Computed values

Within MACE-MPA-0 (machine-learned potential), RbBiTe2 [P6_3/mmc] is found to have a C44 of 11.42 GPa, a Voigt-Reuss-Hill Poisson ratio ν_VRH of 0.262, a polycrystalline longitudinal elastic wave velocity vl of 2.513 km/s, a vt (polycrystal) of 1.427 km/s and a Debye characteristic temperature from elastic data of 138.1 K.
Within DFT (LDA), SrHfCu10 [P6/mmm] is found to have a C44 of 52.95 GPa, a Voigt-Reuss-Hill Poisson ratio ν_VRH of 0.330, a polycrystalline longitudinal elastic wave velocity vl of 4.925 km/s, a vt (polycrystal) of 2.484 km/s and a Debye characteristic temperature from elastic data of 348.1 K.
Within DFT-PBEsol, ZnTiCo6C2 [P4/mmm] is found to have a C44 of 93.29 GPa.
Within PET-MAD-S 1.6+D3(BJ) (machine-learned potential), zinc silicon nitride [R3m] is found to have a C44 of 83.02 GPa.
Within PBE+D3(BJ), Hf2CS2 [I4/mmm] is found to have a C44 of 9.57 GPa.
Experimentally, Fe (Im-3m) has a Poisson's ratio of 0.293 (293 K, soft). Experimentally, Fe (phase not stated) has a longitudinal speed of sound of 5950 m/s, or 5.95 km/s (polycrystal, 293 K, isotropic, unbounded solid), a transverse speed of sound of 3240 m/s (polycrystal, 293 K, isotropic, unbounded solid) and a Debye temperature of 453 K (calorimetric, average over temperature range). iron [Fm-3m] was studied in DFT-PBE (remark: doubtful), where its C44 equals 241.7 GPa, its Voigt-Reuss-Hill Poisson ratio ν_VRH equals 0.251, its polycrystalline longitudinal elastic wave velocity vl equals 7.540 km/s, its vt (polycrystal) equals 4.349 km/s and its Debye characteristic temperature from elastic data equals 662.3 K.
Within r2SCAN+rVV10, MgLu2Ga [Fm-3m] (in the MgLu2Al lattice) is found to have a C44 of 63.42 GPa and a Voigt-Reuss-Hill Poisson ratio ν_VRH of 0.254.
Within SevenNet-l3i5 (machine-learned potential), AlVSi2S2 [P4mm] is found to have a C44 of 15.33 GPa, a Voigt-Reuss-Hill Poisson ratio ν_VRH of 0.317, a polycrystalline longitudinal elastic wave velocity vl of 6.088 km/s, a vt (polycrystal) of 3.151 km/s and a Debye characteristic temperature from elastic data of 429.4 K.
ordered HgS0.2Te0.8 [R3m] was studied in Stillinger-Weber (force field), where its C44 equals 13.97 GPa, its Voigt-Reuss-Hill Poisson ratio ν_VRH equals 0.350, its polycrystalline longitudinal elastic wave velocity vl equals 2.879 km/s, its vt (polycrystal) equals 1.384 km/s and its Debye characteristic temperature from elastic data equals 146.3 K.
Within MACE-MPA-0 (machine-learned potential), ordered Cd0.75Mg0.25S0.5Se0.5 [P3m1] is found to have a C44 of 13.23 GPa.
Within PET-OMat-S+D3(BJ) (machine-learned potential), ordered Cs0.5Rb0.5SnI3 [P4/mmm] is found to have a C44 of 3.66 GPa.
Within PET-OMAD-S (machine-learned potential), In3As2Sb [I-4m2] is found to have a C44 of 29.35 GPa, a Voigt-Reuss-Hill Poisson ratio ν_VRH of 0.303, an empirically estimated Vickers hardness of 3.293 GPa, a polycrystalline longitudinal elastic wave velocity vl of 3.702 km/s, a vt (polycrystal) of 1.968 km/s and a Debye characteristic temperature from elastic data of 210.1 K.
Ba2HfTe4 [I4/mmm] was studied in DFT-PBE, where its C44 equals 12.26 GPa.
Within PET-MAD-S 1.6 (machine-learned potential), InSc3Al2N6 [P3m1] is found to have a C44 of 60.20 GPa, a Voigt-Reuss-Hill Poisson ratio ν_VRH of 0.331, a polycrystalline longitudinal elastic wave velocity vl of 7.697 km/s, a vt (polycrystal) of 3.868 km/s and a Debye characteristic temperature from elastic data of 546.4 K.
MnCuTe2 [P4/mmm] was studied in PET-OMat-S (machine-learned potential), where its C44 equals 9.41 GPa, its Voigt-Reuss-Hill Poisson ratio ν_VRH equals 0.340, its polycrystalline longitudinal elastic wave velocity vl equals 3.406 km/s, its vt (polycrystal) equals 1.678 km/s and its Debye characteristic temperature from elastic data equals 199.8 K.
Within MACE-MPA-0 (machine-learned potential), HfSiC2 [P6_3mc] (remark: doubtful: it relaxed to a cell whose proportions differ from the given one's by over 8%) is found to have a C44 of 45.53 GPa.
PtCoSi [F-43m] was studied in DFT-PBEsol, where its C44 equals 60.69 GPa, its Voigt-Reuss-Hill Poisson ratio ν_VRH equals 0.340, its polycrystalline longitudinal elastic wave velocity vl equals 5.316 km/s, its vt (polycrystal) equals 2.616 km/s and its Debye characteristic temperature from elastic data equals 367.3 K.
Sn6C5Ge [P3m1] was studied in SevenNet-0 (machine-learned potential), where its C44 equals 36.08 GPa.
Within MACE-MPA-0 (machine-learned potential), LaLi2Al3 [P6/mmm] is found to have a C44 of 46.21 GPa, a Voigt-Reuss-Hill Poisson ratio ν_VRH of 0.201, a polycrystalline longitudinal elastic wave velocity vl of 5.710 km/s, a vt (polycrystal) of 3.493 km/s and a Debye characteristic temperature from elastic data of 427.2 K.
In experiments on CuAlTe2 (chalcopyrite, I-42d), the Debye temperature is 303 K. copper aluminum ditelluride [R3m] was studied in PET-MAD-S 1.6 (machine-learned potential), where its C44 equals 19.03 GPa, its Voigt-Reuss-Hill Poisson ratio ν_VRH equals 0.310, its polycrystalline longitudinal elastic wave velocity vl equals 3.917 km/s, its vt (polycrystal) equals 2.057 km/s and its Debye characteristic temperature from elastic data equals 226.8 K.
Within MACE-MPA-0 (machine-learned potential), CoRu [P63/mmc] is found to have a C44 of 113.1 GPa, a Voigt-Reuss-Hill Poisson ratio ν_VRH of 0.282, a polycrystalline longitudinal elastic wave velocity vl of 6.292 km/s, a vt (polycrystal) of 3.469 km/s and a Debye characteristic temperature from elastic data of 495.7 K.
Within SevenNet-0 (machine-learned potential), Ba2NbSnO6 [P4/mmm] is found to have a C44 of 64.77 GPa.
Within MACE-MPA-0 (machine-learned potential), RhCoAl2 [P4/mmm] is found to have a C44 of 120.8 GPa, a Voigt-Reuss-Hill Poisson ratio ν_VRH of 0.267, a polycrystalline longitudinal elastic wave velocity vl of 6.915 km/s, a vt (polycrystal) of 3.897 km/s and a Debye characteristic temperature from elastic data of 554.7 K.
CdSnSbBi [R3m] was studied in PET-OMAD-S (machine-learned potential), where its C44 equals 5.63 GPa, its Voigt-Reuss-Hill Poisson ratio ν_VRH equals 0.378, its polycrystalline longitudinal elastic wave velocity vl equals 2.751 km/s, its vt (polycrystal) equals 1.220 km/s and its Debye characteristic temperature from elastic data equals 124.6 K.